YCoF6 in R-3, no. 148; MACE-MPA-0 (machine-learned potential); minimum optical phonon frequency ω_min at the Γ point (imaginary modes negative): 48.27 cm⁻¹
H4SnNCl3 in R3, no. 146, at 4.5 GPa; MACE-MPA-0+D3(BJ) (machine-learned potential); minimum optical phonon frequency ω_min at the Γ point (imaginary modes negative): 35.47 cm⁻¹
TaRu5Si4 in P4/mmm, at 2 GPa; hybrid DFT (HSE06); minimum optical phonon frequency ω_min at the Γ point (imaginary modes negative): -44.57 cm⁻¹
Be3Zn3S5Se in P3m1, no. 156; DFT (r2SCAN); minimum optical phonon frequency ω_min at the Γ point (imaginary modes negative): 47.69 cm⁻¹; one-third of the trace of the high-frequency dielectric tensor: 5.322; n∞ (orientational average): 2.307; birefringence (ne − no): 0.031